Calculated properties

β-Si3N4 (P63/m), Bi replacing Si, growth conditions chosen to minimise the dopant's formation energy, chemical potentials of 0 eV (Bi) and -1.6 eV (Si) referenced to the elements by r²SCAN with HSE06 band edges (remark: not converged with the cell's size; an unsure finite-size correction; not checked against measurements) => formation energy E_f of the defect with charge -3 for a Fermi level at the top of the valence band 18.91 eV, formation energy E_f of the defect with charge -4 for a Fermi level at the top of the valence band 24.97 eV, formation energy E_f of the defect with charge -5 for a Fermi level at the top of the valence band 30.90 eV
ScAl7N8 (Cm), interstitial Si, an ordered alloy, in the growth that favours it most, with chemical potentials relative to the elements of 0 eV for Si by r²SCAN with HSE06 band edges (remark: a lower state may be missing; not converged with the cell's size; not checked against measurements) => formation energy E_f of the defect with charge -1 for a Fermi level at the top of the valence band 11.43 eV, formation energy E_f of the defect with charge -2 for a Fermi level at the top of the valence band 15.72 eV
cubic Y2O3 (Ia-3), P replacing O, growth conditions chosen to minimise the dopant's formation energy, chemical potentials of -0.07 eV (P) and -4.01 eV (O) referenced to the elements by r²SCAN with HSE06 band edges (remark: not checked against measurements) => formation energy E_f of the defect with charge +2 for a Fermi level at the top of the valence band -1.92 eV, formation energy E_f of the defect with charge +1 for a Fermi level at the top of the valence band 0.01 eV, formation energy E_f of the defect with charge 0 for a Fermi level at the top of the valence band 3.60 eV, formation energy E_f of the defect with charge -1 for a Fermi level at the top of the valence band 6.83 eV, defect formation enthalpy with the Fermi energy at midgap 2.84 eV
GaSb-I, Na interstitial, optimal growth conditions for doping, Na at -0.78 eV on a chemical-potential scale where the pure element is 0 by r²SCAN+rVV10 with HSE06 band edges (remark: an unsure finite-size correction; a lower state may be missing; not checked against measurements) => formation energy E_f of the defect with charge +1 for a Fermi level at the top of the valence band 0.38 eV, defect formation enthalpy with the Fermi energy at midgap 0.82 eV
4H-SiC (P63mc), Ti on C's site, on the 2b site with 4 Si neighbours at a mean 1.88 Å, in the growth that favours it most, with chemical potentials relative to the elements of -1.56 eV for Ti and -0.54 eV for C by r²SCAN with HSE06 band edges (remark: not converged with the cell's size; an unsure finite-size correction; not checked against measurements) => formation energy E_f of the defect with charge +3 for a Fermi level at the top of the valence band 4.29 eV
alpha-SnO (P4/nmm), interstitial P, in the growth that favours it most, with chemical potentials relative to the elements of -1.46 eV for P by r²SCAN+rVV10 with HSE06 band edges + a hydrogenic model with r²SCAN's band mass (remark: an unsure finite-size correction; a lower state may be missing; not checked against measurements) => formation energy E_f of the defect with charge 0 for a Fermi level at the top of the valence band 3.83 eV
rutile GeO2 (P42/mnm), interstitial B, in the growth that favours it most, with chemical potentials relative to the elements of -2.26 eV for B by r²SCAN with HSE06 band edges (remark: a lower state may be missing; an unsure finite-size correction; not checked against measurements) => formation energy E_f of the defect with charge +3 for a Fermi level at the top of the valence band -4.76 eV, defect formation enthalpy with the Fermi energy at midgap 0.87 eV
anatase (TiO2), Ta replacing Ti, growth conditions chosen to minimise the dopant's formation energy, chemical potentials of -1.01 eV (Ta) and -2.02 eV (Ti) referenced to the elements by r²SCAN with HSE06 band edges (remark: not checked against measurements) => formation energy E_f of the defect with charge +1 for a Fermi level at the top of the valence band -3.79 eV, defect formation enthalpy with the Fermi energy at midgap -1.97 eV
wurtzite ZnO (P63mc), Zr replacing Zn, growth conditions chosen to minimise the dopant's formation energy, chemical potentials of -4.68 eV (Zr) and 0 eV (Zn) referenced to the elements by r²SCAN with HSE06 band edges (remark: not checked against measurements) => formation energy E_f of the defect with charge +2 for a Fermi level at the top of the valence band -3.31 eV, defect formation enthalpy with the Fermi energy at midgap -0.77 eV
zircon (ZrSiO4), W interstitial, optimal growth conditions for doping, W at 0 eV on a chemical-potential scale where the pure element is 0 by r²SCAN with HSE06 band edges (remark: a lower state may be missing; an unsure finite-size correction; not checked against measurements) => formation energy E_f of the defect with charge +6 for a Fermi level at the top of the valence band -9.88 eV, formation energy E_f of the defect with charge +5 for a Fermi level at the top of the valence band -8.54 eV, formation energy E_f of the defect with charge +4 for a Fermi level at the top of the valence band -5.49 eV, formation energy E_f of the defect with charge +3 for a Fermi level at the top of the valence band -3.40 eV
B1 MgO, Ga replacing Mg, growth conditions chosen to minimise the dopant's formation energy, chemical potentials of 0 eV (Ga) and -2.34 eV (Mg) referenced to the elements by r²SCAN with HSE06 band edges (remark: not checked against measurements) => formation energy E_f of the defect with charge +1 for a Fermi level at the top of the valence band -3.16 eV, formation energy E_f of the defect with charge -1 for a Fermi level at the top of the valence band 8.22 eV, defect formation enthalpy with the Fermi energy at midgap 0.11 eV
monoclinic HfO2 (P21/c), Si replacing Hf, chemical potentials referenced to the elemental phases by HSE06 (remark: a hybrid suits this metal reservoir poorly; not checked against measurements) => formation energy E_f of the defect with charge -2 for a Fermi level at the top of the valence band 14.48 eV